At the r2SCAN+U level, double perovskite Ba2NiMoO6 (remark: without scattering by spins) shows a r2SCAN+U phonon thermal conductivity in the a direction at 300 K from Boltzmann transport theory of 6.58 W/m-K, a b-axis κL at 300 K from the phonon BTE with r2SCAN+U of 6.58 W/m-K, a κph ∥ c (300 K, BTE, r2SCAN with Hubbard U) of 6.58 W/m-K, a lattice thermal conductivity along the most conductive direction at 300 K (BTE, r2SCAN+U) of 6.58 W/m-K and an average lattice thermal conductivity of the isotopically pure crystal at 300 K (BTE, r2SCAN+U) of 6.69 W/m-K.

At the r²SCAN level, Sc6Ni2Pd in #71 shows a cell volume per atom of 19.2 Å³/atom.

At the HSE level, SrAu2O4 in I41/a shows a formation energy per atom of -1.03 eV atom⁻¹.

At the r2SCAN+rVV10 level, Ba6ZrO8 in #225 shows a formation energy per atom of -3.05 eV atom⁻¹.

According to TASK, Ge2SiAs3 in #12 has a calculated Eg of 1.17 eV.

According to r²SCAN, CaCu4As2 in #166 has a total magnetic moment per atom of 0.00 μ_B/atom.

According to r2SCAN+rVV10, without spin-orbit coupling, over all directions, Sc2(SeO3)2(SeO4) in #14 has an electron band mass of 5.79 m0.

At the Boltzmann equation in r2SCAN+U level, BaSr2Y2Cu2PtO10 in C2/m (temperature: 300, grain: 20) (remark: without scattering by spins) shows a directionally averaged κL at 300 K (BTE, r2SCAN+U) of 1.57 W/m-K, a lowest directional κL at 300 K (r2SCAN+U, phonon BTE) of 1.33 W/m-K, a ratio of maximum to minimum directional lattice thermal conductivity at 300 K from the Boltzmann transport equation with r2SCAN+U of 1.32 and a r2SCAN+U direction-averaged lattice thermal conductivity κL for 20 nm grains at 300 K of 1.27 W/m-K.

At the r²SCAN level, a (101) slab of Nb5Si3 in #140 shows a WF of 3.91 eV.

According to r²SCAN, Cu5ZnGa4 in #123 has a formation energy per atom of -0.02 eV atom⁻¹.

At the r²SCAN level, the (011) surface of KSr2BiO5 in Immm (another cut) (remark: may be polar) shows a γ_surf of 0.95 J m⁻².

According to r²SCAN, wurtzite AlN has a mass density of 3.27 g/cc, a decomposition energy (negative if stable) of -1623 meV per atom and an E_coh of 5.82 eV atom⁻¹. In experiments on AlN (P63mc), the density is 3.3 g/cm³ (ceramic, AlN > 97%) and the cohesive energy is 5.79 eV per atom (four-coordinate structure).

According to DFT-LDA, InGa2Te3 in #12 has an IIR of the most intense line of 121 km/mol per formula unit, a summed intensity of all IR-active modes per unit volume of 3.64 km/mol per Å³, a fraction of the total IR intensity in the strongest line of 18 % and an ω_max(Γ) without LO-TO splitting of 262 cm-1.

At the r²SCAN level, Ni8AlSi2 in #71 shows a width of the photon-energy interval showing hyperbolic behaviour of 0.00 eV, a CIE 1976 a,b chroma of 12, a CIELAB lightness of 83.8, an a* value of -2, a b* (yellowness/blueness) of 12 and a lowest plasma energy ħω_p over all polarisations of 3.07 eV.

According to Meep, on r2SCAN, fcc Ir in Fm-3m has a polarization extinction ratio (PER) of the wire grid at 248 nm of 26.3 dB and a pass-axis transmittance of the wire grid at 248 nm of 64 %.

At the r²SCAN level, PbMn2O6 in #162 shows a mass density of 7.13 g/cc, a decomposition energy (negative if stable) of -32 meV per atom and an E_coh of 4.62 eV atom⁻¹.

At the r2SCAN+U level, TlFeF3 in #65 shows a mass density of 7.21 g/cc and a decomposition energy (negative if stable) of -18 meV per atom.

At the HSE06+D3 level, Nd3GaO6 in #36 (remark: 4f moments left out) shows a total magnetic moment per atom of 0.00 μ_B/atom.

At the r²SCAN level, a (10-11) slab of NaHgIn in #187 shows a γ_surf of 0.41 J m⁻².

According to r2SCAN with independent particles and HSE06's gap, at long wavelengths, ordered Mg0.75Zn0.25S in #215 has an IPA birefringence Δn(0) in the static limit of 0.000 and a static refractive index in the independent-particle approximation of 2.04.

At the GGA-PBEsol level, TaV3 in #225 shows a cell volume per atom of 14.2 Å³/atom.

At the optB88-vdW level, cubic Ti2C shows a mass density of 4.48 g/cc, a decomposition energy (negative if stable) of 12 meV per atom and a total DOS at the Fermi energy of 0.38 per eV per atom.

According to Boltzmann equation in r2SCAN, V2SiO5 in #141 (remark: without scattering by spins) has a lattice thermal conductivity anisotropy ratio κ_max/κ_min at 300 K (BTE, r2SCAN) of 2.17, a lattice thermal conductivity along the least conductive direction at 300 K (BTE, r2SCAN) of 5.28 W/m-K, a mean κ_lat at T = 300 K obtained by solving the phonon Boltzmann equation with r2SCAN force constants of 9.39 W/m-K and a r2SCAN orientationally averaged lattice thermal conductivity κ_lat for 20 nm grains at 300 K of 5.65 W/m-K.

At the r²SCAN level, Co5Ni4 in #139 shows a formation energy per atom of 0.00 eV atom⁻¹.

At the PBEsol, with HSE06's band energies level, AgAl3As2Se2 in #115 shows a momentum scattering time of holes of 32 fs, a mobility of holes in the c direction for tetragonal, trigonal or hexagonal symmetry of 46 cm²/(V s), a hole mobility along the highest-mobility axis (full matrix elements) of 58 cm²/(V s), an absolute value of the Seebeck coefficient S at p = 10¹⁸ cm⁻³ (p-type, same model) of 460 μV/K, a valence-band DOS mass m*_DOS based on HSE06 band energies of 0.85 m0 and an electron mobility perpendicular to the c axis in a tetragonal, trigonal or hexagonal crystal of 940 cm²/(V s).

At the HSE level, PbTi2O6 in #60 shows a calculated Eg (direct) of 3.52 eV, a calculated Eg^SOC of 3.45 eV, a mass density of 6.62 g/cc and a decomposition energy (negative if stable) of 35 meV per atom.

At the r²SCAN level, NdSb2 in Cmce shows a room-temperature resistivity of 40.3 μΩ·cm.

At the r²SCAN level, PrZnSbO in P4/nmm shows an elastic shear modulus of 28 GPa and an E-modulus of 73 GPa.

At the r²SCAN level, Zn3BeTe4 in P-43m shows an elastic shear modulus of 28 GPa and an E-modulus of 72 GPa.

According to r2SCAN+rVV10, Sb2As3Se9 in #14 has a cell volume per atom of 29.2 Å³/atom.

According to r2SCAN+D4, Sc4GeTe4 in #12 has an elastic shear modulus of 36 GPa and an E-modulus of 86 GPa.

At the r²SCAN level, USi3 in #221 shows a mass density of 8.20 g/cc, a decomposition energy (negative if stable) of 13 meV per atom and a total DOS at the Fermi energy of 0.46 per eV per atom. Measurements on USi3 (Pm-3m) find a density of 8.15 g/cm³ (cubic, theoretical density).